Calculated properties

W (Im-3m, No. 229), Mo_W defect by LAK + defect scattering theory (remark: spin-orbit coupling would change it) → dilute-limit defect resistivity per at.% 0.096 μΩ cm per at.%